Q: What does r²SCAN give for KTlF2 (P4mm)?
A: The net spin moment is 0.00 μB/atom.

Task: estimate the r2SCAN+rVV10 result for BiF4 (Cmcm).
Answer: net spin moment 0.00 μB/atom

Q: What does r²SCAN give for V-phase Sc2AlSi2?
A: The net spin moment is 0.00 μB/atom.

Q: What does r²SCAN give for BaSrCd2S4 (Pmc2_1)?
A: The net spin moment is 0.00 μB/atom.

Q: What does r2SCAN+rVV10 give for SnNb2Se4 (R-3m) (remark: the magnetic order is undecided)?
A: The net spin moment is 0.03 μB/atom.

Q: What does r2SCAN+D4 give for SbCO2I3 (R32)?
A: The net spin moment is 0.00 μB/atom.

Task: estimate the r2SCAN+rVV10 result for MgSe2O5 (magnesium diselenite) (Pbcn).
Answer: net spin moment 0.00 μB/atom

Task: estimate the r2SCAN+rVV10 result for SrSnGeSe4 (Cc).
Answer: net spin moment 0.00 μB/atom

Task: estimate the r²SCAN result for SrPtIn (Pnma).
Answer: net spin moment 0.00 μB/atom

Task: estimate the r²SCAN result for Nb3Ru5B2 (P4/mbm).
Answer: net spin moment 0.00 μB/atom

Q: What does r2SCAN+rVV10 give for CsPbF3 (cesium lead fluoride) (P1)?
A: The net spin moment is 0.00 μB/atom.

Task: estimate the r²SCAN result for Sr3Au2Te2 (R-3m).
Answer: net spin moment 0.00 μB/atom

Q: What does r²SCAN give for TlCa6Cl13 (R-3)?
A: The net spin moment is 0.00 μB/atom.

Task: estimate the r2SCAN+rVV10 result for Pb2Bi2O5 (C2/m).
Answer: net spin moment 0.00 μB/atom

Task: estimate the r²SCAN result for Al2CrO6 (R3m).
Answer: net spin moment 0.00 μB/atom

Task: estimate the r²SCAN result for L11 PdAg (R-3m).
Answer: net spin moment 0.00 μB/atom